When the (010) facet of La2AlSi (Amm2) (film thickness 9.0 Å) is calculated with DFT-PBEsol, the E_surf is 1.19 J m-2.
When a neutral native oxygen interstitial in Na2SO3 (P-3) (36-atom supercell, referenced to the pure elements) is calculated with DFT-PBEsol, the formation energy is -2.50 eV.